DFT results

| formula | symmetry | method | formation energy [eV/atom] |
|---|---|---|---|
| ordered Hf0.5Zr0.5Os | Amm2, orthorhombic | DFT (r2SCAN) | -0.27 |
| IrSbAs | P21/c, monoclinic | r2SCAN+rVV10 | -0.52 |
| DyMg2S3 | P-3m1, trigonal | r2SCAN+rVV10 | -1.84 |
| Ac3ThBi4 | Cmmm, orthorhombic | DFT (r2SCAN) | -1.16 |
| Ga2Se5 | P21212, orthorhombic | r2SCANh | -0.51 |
| Ca3Lu2Ta2Mo3O20 | C2/c | hybrid DFT (HSE06) | -2.86 |
| SrZn2Al2Ge2 | P-3m1, trigonal | DFT (r2SCAN) | -0.21 |
| MgCdSb2 | P212121 | r2SCAN+rVV10 | -0.22 |
| Ra2AuP | Fm-3m | r2SCAN+rVV10 | -0.94 |
| Zn3InO4 | I-42m, tetragonal | DFT (r2SCAN) | -1.48 |
| X1-lanthanum monosilicate | - | DFT-PBEsol | -3.39 |
| CsCr3S3 | Fmmm, orthorhombic | DFT (r2SCAN) | -0.90 |
| Os2O3Br4 | Pmmm, orthorhombic | vdW-DF-cx | -0.58 |
| CuBeF4 | Pnma, orthorhombic | r2SCAN+U+rVV10 | -2.66 |
| BaSrMgP2 | Cmc21, orthorhombic | r2SCAN+rVV10 | -1.20 |
| DyMg2Rh3 | P4/mmm, tetragonal | DFT (r2SCAN) | -0.64 |
| tin monophosphide | Cmcm, orthorhombic | DFT (r2SCAN) | 0.11 |
| spinel CdIn2Se4 | Fd-3m | r2SCAN+rVV10 | -0.71 |
| ScTi(BO3)2 | P21/c, monoclinic | hybrid DFT (HSE06) | -3.00 |
| Cs4FeSbO6 | Amm2, orthorhombic | r2SCAN+U | -1.74 |
| Ta4C3 | R3m, rhombohedral | DFT (r2SCAN) | -0.66 |
| Ti7O8N3 | C2/m, monoclinic | DFT (r2SCAN) | -2.81 |
| Rb2TlP7 | Cc, monoclinic | r2SCAN+rVV10 | -0.34 |
| CsHgSbTe3 | Pbca, orthorhombic | DFT (r2SCAN) | -0.53 |